Crystal	Symmetry	Theory	Result	expt.
KLi2Au2As2 (potassium lithium gold arsenide)	R-3m, No. 166	r2SCAN	λ at the reflectance dip 450 nm; reflectance at the dip minimum 26 %	-
ThCoGe (thorium cobalt germanide)	Cmcm, No. 63	r2SCAN	D(EF) 0.63 per eV per atom	-
Zr32C31	Pm-3m	r2SCAN	PDOS(EF) of zirconium 4d orbitals per eV per atom of Zr 0.12; PDOS(EF) of carbon 2p orbitals per eV per atom of C 0.15	-
C32H26N2	P-1, No. 2	r²SCAN+rVV10	electron effective mass for density of states calculations 5.3 m0; effective density of states in the conduction band at 300 K 3.1e+20 cm⁻³; energy difference between the first and second conduction bands 0.97 eV; hole density-of-states effective mass 17 m0; 300 K effective density of valence-band states NV 1.8e+21 cm⁻³; VB1–VB2 splitting 0.13 eV	-
Rh-Zn-Al compound Rh2ZnAl	P4/mmm, No. 123	r2SCAN	imaginary part of the interband dielectric function at 3 eV 12; imaginary part of the interband dielectric function at 5 eV 4.1	-
Ba3GeTe4	Pmn21	HSE06	theoretical minimum direct energy gap 2.49 eV; theoretical band gap including spin-orbit coupling 2.05 eV; theoretical minimum vertical band gap in the presence of SOC 2.26 eV	-
RDP (RbH2PO4)	I-42d, No. 122	r2SCAN	formation energy from the elements -1.95 eV/atom	formation enthalpy -1562.9 kJ/mol (298 K)
CaCd3F8 (calcium cadmium fluoride)	Pm-3m, No. 221	r2SCAN	formation energy from the elements -2.93 eV/atom	-
C22H24Eu2O16	P-1, No. 2	r²SCAN+rVV10	effective hole mass in the layer plane 12 m0; hole density-of-states effective mass 7.8 m0; 300 K effective density of valence-band states NV 5.4e+20 cm⁻³; valence-band separation Ev1 − Ev2 within the VBM spin channel 0.00 eV; energy offset to the valence-band maximum of the other spin channel 0.04 eV	-
RbTlPuF6 (rubidium thallium plutonium fluoride)	P-31c, No. 163	r2SCAN	distance between the nearest plutonium and fluorine atoms 2.16 Å; distance between the nearest thallium and fluorine atoms 2.79 Å; distance between the nearest rubidium and fluorine atoms 2.85 Å	-
Mg-Au-Al compound Mg8Au2Al	Imm2, No. 44	r2SCAN	n(Au 5d) per atom summed over filled states 9.8; occupied Au 5d band center relative to the Fermi level -5.22 eV; n(Al 3p) per atom summed over filled states 3.9; occupied Al 3p band center relative to the Fermi level -2.46 eV	-
Ca3Ge5	Cmcm	r2SCAN	D(EF) 0.35 per eV per atom	-
C8H10O3	P21	r²SCAN+rVV10 shifted to the HSE06 gap	n (λ = 589 nm, E at 29° to a) 1.57; RI at 589 nm (along b) 1.67; RI at 589 nm (28° from the c axis) 2.22	-
ErMnGe (erbium manganese germanide)	Pnma, No. 62	r2SCAN	PDOS(EF) of erbium 5d orbitals per eV per atom of Er 1.03; PDOS(EF) of manganese 3d orbitals per eV per atom of Mn 0.86; PDOS(EF) of germanium 4s orbitals per eV per atom of Ge 0.012; PDOS(EF) of germanium 4p orbitals per eV per atom of Ge 0.17	-
Zr-Ti-Co compound ZrTi2Co	Pnma, No. 62	r2SCAN	mean Bader effective charge QB of Zr 0.93 e; mean Bader effective charge QB of Ti 0.71 e; mean Bader effective charge QB of Co -2.35 e	-
AlCr4S8 (aluminum chromium sulfide)	F-43m, No. 216	r2SCAN	plasma frequency ωp 0.81 eV; square root of the mean-square Fermi velocity 0.75 ×10⁵ m/s; ρλ 58.7 ×10⁻¹⁶ Ω m²; spin polarisation of the current 100 %	-
Zr-Co-Al compound Zr2Co3Al	P6_3/mmc, No. 194	r2SCAN	imaginary part of the interband dielectric function at 3 eV 15; imaginary part of the interband dielectric function at 5 eV 8.3	-
Co3Ni4	I4/mmm	r2SCAN	average volume per atom 10.6 A^3/atom	-
Al2 Fe1 S1 Se3	P1, No. 1	r2SCAN	bulk modulus B0 43 GPa	-
Y3MgRhPt2Zn2	Amm2	r2SCAN	unscreened Drude plasma energy 3.28 eV; smallest eigenvalue of the unscreened plasma frequency tensor 2.82 eV; lowest plasmon energy 13.35 eV; plasmonic quality factor −ε1/ε2 at 633 nm 0.55; solar absorptance of an opaque sample 39 %; daylight transmittance of a 10 nm film 38 %	-
Ta4Nb3Mn	P4/mmm	r2SCAN	n(Ta 5d) per atom summed over filled states 4.0; occupied Ta 5d band center relative to the Fermi level -1.89 eV; n(Nb 4d) per atom summed over filled states 4.3; occupied Nb 4d band center relative to the Fermi level -1.78 eV; n(Mn 3d) per atom summed over filled states 5.9; occupied Mn 3d band center relative to the Fermi level -1.59 eV	-
EuCo2As2 (europium cobalt arsenide)	I4/mmm, No. 139	r²SCAN+U	mean combined spin moment of each Eu atom and the polarization it induces 7.1 Bohr magnetons; mean combined spin moment of each Co atom and the polarization it induces 0.86 Bohr magnetons	-
CaMn7O12 (calcium manganese oxide)	Im-3, No. 204	r²SCAN+U	elastic constant C11 291 GPa; elastic constant C12 152 GPa; elastic constant C44 87.3 GPa	-
Mg-Ag-Al compound Mg4Ag5Al	P4/mmm, No. 123	r2SCAN	formation energy from the elements -0.17 eV/atom	-